Calculated properties

- H/Si(110) (H-capped everywhere but the reacting site), band of the bend of SiH bonded to Ge and two Si (mixed with the bend of SiH bonded to three Si; 3 modes per cell) beside the reacting site before the step SiH2Cl2(g) → SiHCl2* + H* (at two bonded surface atoms (bare Ge and bare Ge)), slab model with a cell area of 1.3 nm²: rev-vdW-DF2 intensity-weighted harmonic frequency ΣI_iω_i/ΣI_i 604 cm⁻¹
- θ-Al₂O₃ (C2/m, #12), complex of H in an interstitial position and Hf at the Al position, charge -1, spin 1/2, on the Al site with 6 O at a mean 1.93 Å, about Cs symmetry, nucleus: Al with 6 O at 1.86 to 2.06 Å, 3.13 Å from the atom with the most spin, mean of 2 alike: HSE06 (remark: the isotropic part lacks core polarization) isotropic hyperfine parameter a for ²⁷Al 19.5 MHz, axial part b of the aluminum-27 hyperfine interaction (A∥ = A_iso + 2b) 0.98 MHz
- Ni3Si (Pm-3m), Zr on Si's site: r2SCAN Bader charge on Zr 1.53 e, local magnetic moment on Zr 0.02 μ_B, relaxation volume 9.8 Å3, shortest Zr-Ni interatomic distance 2.55 angstrom
- amorphous In-Ga-Zn oxide (In:Ga:Zn = 2:3:1), Ga atom (neighbours O at 1.85, 1.86 and 1.87 Å; H at 1.62 Å; nearest metal Ga at 3.05 Å; 1.62 Å from the defect) at an O vacancy holding one H (charge +1; as H on metal; the missing O was bonded to 2 In and 2 Ga; nearest metals Ga at 1.9 Å, Ga at 2.2 Å, In at 2.4 Å, In at 2.4 Å and Zn at 3.5 Å): LAK ΔSCF on r²SCAN geometries (remark: not checked against measurements; a learned potential made the glass; without the cell's charged background, about 0.2 eV higher per unit of positive charge) Ga 2p chemical shift in binding energy, referenced to the average of all Ga sites in the defect-free film 0.66 eV
- cleavage of hydrogen from surface-bound CHOH, with COH and H both staying adsorbed, on Ni₂Al₃(101̄1) terminated by aluminum: rev-vdW-DF2 (remark: not checked against measurements) ΔE_rxn (species adsorbed separately) 0.08 eV
- initially bare CoSi2(111), ending in a Si-Co-Si trilayer, after adsorbing 3.6 S per nm², 1.10 nm² cell: r²SCAN+rVV10 (remark: a rebuilt layer, which a real surface needn't reach) average Bader charge, before surface modification, on surface Co atoms that receive 1 added S -1.02 e, mean atoms-in-molecules (AIM) Bader charge after the modification for surface Co having 1 added S in its coordination shell -0.70 e, mean d(Co–Si) of intact back bonds, pre-modification, surface Co receiving 1 added S 2.290 angstrom, ⟨d(Co–Si)⟩ of the intact back bonds after modification for surface Co bonded to 1 of the added S atoms 2.311 angstrom
- amorphous InGaO_x (In/Ga = 1/2), O atom (bonded to 1 In and 2 Ga; to 2 In and 1 Ga without the defect; 1.54 Å from the defect) at an O vacancy (charge +2; the missing O was bonded to 3 Ga; nearest metals Ga at 2.1 Å, Ga at 2.4 Å, Ga at 2.5 Å, In at 3.2 Å and Ga at 3.3 Å): LAK on r²SCAN geometries (remark: such values missed their lab check; a learned potential made the glass) oxygen-17 quadrupolar coupling C_Q 4.74 MHz
- an O vacancy near the interface of ZrO2/SiO2 on Si(001), 0.4 Å into the amorphous SiO2 from interface 3, the second interface of SiO2 with ZrO2, at a site bonded to 1 Si + 2 Zr, Fermi level at the VBM of Si, against O2 molecules: HSE06 (remark: one site in one model; not converged with the cell's size; not checked against measurements) formation energy, charge state +1 6.41 eV
- β-Ga₂O₃ (C2/m, #12), complex of interstitial O and Si at the Ga position, q = +1, Ga (4-fold) and O (3-fold) sites, Cs symmetry: RPBE at r²SCAN's lattice mean separation of the defect's silicon atom from 4 neighbouring oxygen atoms 1.646 angstrom, length of the defect's O-O bond 1.445 angstrom
- gas-phase reaction In(NH₂)Cl₂ + NH₃ → In(NH₂)₂Cl + HCl: ωB97M-V//ωB97X-D3(BJ) reaction enthalpy ΔHr (298 K) 97.2 kJ mol⁻¹, reaction free energy ΔG at 100 °C and 1 bar 97.6 kJ mol⁻¹, reaction free energy ΔG at 200 °C and 1 bar 97.3 kJ mol⁻¹, reaction free energy ΔG at 300 °C and 1 bar 96.7 kJ mol⁻¹, reaction free energy ΔG at 400 °C and 1 bar 95.9 kJ mol⁻¹
- bare AlN(10-10), etch step *AlCl + Cl2(g) → *AlCl-Cl + Cl (on 1 Al), where Cl is shared with Al (Cl2 splitting its Cl-Cl bond; once the site has reacted with 1 Cl2), 0.93 nm² cell: RPBE//r²SCAN+rVV10 (remark: not checked against measurements; a higher saddle may lie on the way; a lower path may exist; a spin crossing wasn't calculated; the saddle covers only a later part of the step) activation energy barrier with the start of the path taken as zero 0.02 eV, ΔE‡ measured from the separated reactants -2.00 eV
- gaseous Pt(CO)3(CNMe), name: tricarbonyl(methyl isocyanide)platinum: binary-encounter-Bethe (BEB) theory on G0W0 levels//ωB97X-D3(BJ) (remark: not checked against measurements) total cross section for ionization by electron impact at 10 eV 0.780 Å², total cross section for ionization by electron impact at 12 eV 1.91 Å², total cross section for ionization by electron impact at 15 eV 3.68 Å², total cross section for ionization by electron impact at 20 eV 8.04 Å², total cross section for ionization by electron impact at 30 eV 15.0 Å², total cross section for ionization by electron impact at 50 eV 21.1 Å²
- rutile SnO₂ (P4₂/mnm, #136), Pd at the Sn position, most favourable atomic arrangement for each defect charge: r2SCAN (remark: not checked against measurements) relaxation volume of the defect with charge -1, electron chemical potential at the VBM 0.4 Å3, relaxation volume for q = -1, EF at the CBM -8.2 Å3
- GaN, complex of Mn at the Ga position and B at the Ga position, charge +2, Cs symmetry, further mode above the host's phonon bands: the only one, largest on an N with 1 Mn and 2 Ga as neighbours: r2SCAN harmonic vibrational frequency 823 cm⁻¹
- Se replacing a dangling-bond N atom whose back-bonds go to two Si and one Ga, near an interface of Si₃N₄ on polar Al₀.₂₅Ga₀.₇₅N, interface 1, a-Si₃N₄ on the metal face of Al₀.₂₅Ga₀.₇₅N(0001), 1.4 Å into the Si₃N₄: r2SCAN (remark: one site in one model; shallow levels aren't counted; the carrier is trapped on other atoms nearby) equilibrium charge state with EF = E_VBM of Al₀.₂₅Ga₀.₇₅N 1 e, equilibrium charge state with EF at the conduction band edge of Al₀.₂₅Ga₀.₇₅N 0.00 e
- clean Ir(111), F atom (in F5W; bonded to W, and to Ir of the surface; one of 2 alike) of the adsorbed product of the step WF6 → WF5* + F*, adsorbed at an areal density of 0.98/nm²: RPBE ΔSCF on r²SCAN+rVV10 geometries (remark: its lab check passed, but had no case like this; the product may have lower forms) binding energy of the F 1s photoemission line (zero at the Fermi level, calibrated using one measured line) 683.90 eV
- clean RuO₂(110) surface, ordered monolayer of the thiol C18H38S (R-SH → RS* + H*, R = octadecyl, H* on a surface anion): BEEF-vdW on rev-vdW-DF2 geometries (remark: this kind of calculation missed its lab check; r2SCAN+rVV10's magnetism here may be an artefact; at one density or more, without spin, though the layer may be magnetic) grafting density giving the lowest per-molecule energy (of 2.55, 3.4 and 5.1) 2.55 molecules/nm²
- N(CH3)2 adsorbed on Ru/Si-terminated CsCl-type RuSi(110) precovered with 14.4 Si per nm², 0.97 nm² cell: RPBE//rev-vdW-DF2 (remark: the same calculation in rev-vdW-DF2 missed its lab check on clean surfaces; the surface itself rearranges) E_form (ref. CH₄(g), NH₃(g), H₂(g)) 1.83 eV, change in adsorbate binding energy from the clean surface (positive = weakened, negative = strengthened) -0.85 eV
- rutile GeO₂, Ir at the Ge position, most favourable atomic arrangement for each defect charge: HSE06 (remark: not checked against measurements) lowest of the three principal elastic dipole components, charge -1, Fermi level pinned to the VBM (positive = lattice dilation) 6.4 eV, intermediate principal component of the defect elastic dipole in charge state -1, Fermi energy at the valence-band maximum, positive for a defect that expands the host 11.4 eV, most positive principal value of the elastic dipole tensor for charge state -1, Fermi level pinned at the VBM (positive for an expansive defect) 16.3 eV
- otherwise clean GaP(110) surface, reaction AsHC(CH3)3* → AsH* + H* + CH2C(CH3)2(g) (β-hydride elimination; the group's β H atom goes to a surface P atom that is bonded to its site) at two bonded surface atoms (Ga-AsHC(CH3)3 and P-H), 1.25 nm² simulation cell: RPBE//r²SCAN+rVV10 (remark: not checked against measurements; a lower path may exist) activation energy Ea 2.32 eV, reverse activation barrier measured from the adsorbed final state 0.57 eV
- one additional O atom incorporated in an amorphous W₅₀Si₂₀N₃₀ matrix, single configuration, highest saddle point along the easiest infinite (percolating) pathway, Si/W/W/W neighbours at 1.67/2.08/2.09/2.58 Å, no zero-point correction: r2SCAN (remark: not checked against measurements; for H in metallic glasses such barriers are mostly above the measured ones; a learned potential made the glass) permeation activation energy EP per atom relative to O₂ gas in its triplet state -0.54 eV, activation energy of the diffusion coefficient 2.78 eV
- amorphous In-Ga-Zn-O (In:Ga:Zn = 1:2:1), O atom (bonded to 2 In, 1 Ga and 1 Zn; 3.78 Å from the defect) at interstitial H (charge -1; as a hydroxyl; nearest metals Ga at 2.5 Å, Ga at 2.5 Å, Ga at 2.8 Å, In at 2.8 Å and In at 3.0 Å): HSE06 on r²SCAN geometries (remark: such values missed their lab check; a learned potential made the glass; it may ionize in a larger cell; metals trap two of the electrons, and in HSE06 such forms are almost never as stable as charge +1; includes a lasting rearrangement of the glass) oxygen-17 quadrupolar coupling C_Q -2.40 MHz
- α-cristobalite SiO2(101) with 4.9 single silanols per nm², surface O atom (bonded to Si, and to V of the adsorbate; 0.3 Å below the adsorbate-free surface's top heavy atom) beside the adsorbed product of the step O-VCl3* + H2O → O-VCl2(OH)* + HCl (earlier: VCl4 binds at O-H and loses Cl as HCl), coverage 0.61 per nm²: r²SCAN+rVV10 (remark: the product may have lower forms) r(O-Si) 1.63 angstrom, bond length between surface O and adsorbate V 1.76 angstrom
- gas-phase dissociative electron attachment e⁻ + Co(CO)2(NO)(NMe3) → Co(CO)2(NMe3)⁻ + NO: r²SCAN-D4//ωB97X-D3(BJ) (remark: not checked against measurements; the double hybrid and the other functionals disagree) thermodynamic threshold energy at 0 K 1.68 eV